## GaAl2PAs2 [P3m1], (11-20)-oriented surface, t_film = 5.9 Å
HSE06@PBE results
calculated energy gap: 0.96 eV

## Ti3CN2 [P-3m1], chlorine-for-nitrogen substitution, 1 out of 8
SCAN results
density of states within about 0.4 eV of the Fermi energy: 0.362 states/eV per atom

## SrBiO2Cl [Cmcm], (100) surface, 5.7 Å film
DFT-r2SCAN results
mean nearest-neighbour (NN) spacing: 2.368 Å
slab thickness between the outermost nuclei: 9.142 Å
shortest interatomic distance: 2.057 Å

## Sb2S3 (antimony sulfide) [C2/m], sheet, 2 monolayers
revPBE+D3(BJ) results
calculated smallest valence-to-conduction band gap at the same k-point: 1.010 eV
measured: bulk Sb2S3 (Pnma): smallest direct gap 1.72 eV (single crystal, direct, optical absorption)

## Sr2CN2Cl2 [C2/m], (010) surface, 4.2 Å film
HSE06@PBE results
CBM depth below vacuum: 1.70 eV

## CdI2-type ferrous bromide [P-3m1], sheet, 1 ML
LDA (VWN) results
density of states within about 0.2 eV of the Fermi energy: 1.011 states/eV per atom
spin polarization near the Fermi level: -100 %
largest atomic spin magnetic moment: 3.453 μ_B

## Pt5NiSi3 [Amm2], (010)-oriented surface, t_film = 16.9 Å
DFT-PBE results
WF: 5.19 eV

## GaSe, sheet
TPSS results
VBM depth below vacuum: 5.61 eV

## Pt3SSe3Te2 [P3m1]
DFT-PBE results
density of states within about 0.4 eV of the Fermi energy: 0.304 states/eV per atom

## SrCaSn2O6 [Fm-3m]
revPBE results
shear modulus (VRH average): 84.02 GPa
Hill Young's modulus EH: 209.6 GPa
Γ-point frequency of the computational cell's topmost phonon branch: 780.8 cm-1
Poisson's ratio (Hill): 0.247
aggregate compressional wave velocity VP: 6.727 km/s
polycrystalline shear wave velocity: 3.897 km/s

## Si5C4Ge [Cm], arsenic-for-carbon substitution (site 3 of 4), 1 out of 12
DFT (LDA) results
density of states within about 0.4 eV of the Fermi energy: 0.136 states/eV per atom

## InAl6 [C2/m]
DFT-PBEsol results
calculated energy gap: 0.00 eV

## AgCuIn4 [I422], nickel-for-silver substitution, 1 out of 4
DFT-PBE results
substitution energy: -0.30 eV

## GaAl4P5 [I-4], (100) surface, 8.6 Å film
DFT-PBEsol results
calculated energy gap: 0.64 eV

## TiS2 (titanium(IV) sulfide) [P-3m1], sheet, 1 ML
PBE+D3(BJ) results
WF: 5.72 eV

## ZrNbMo2S8 [P3m1], antimony-for-molybdenum substitution (site 2 of 2), 1 out of 6
GFN1-xTB (tight binding) results
remark: doubtful: it relaxed to a cell whose proportions differ from the given one's by over 8%
density of states within about 0.4 eV of the Fermi energy: 0.509 states/eV per atom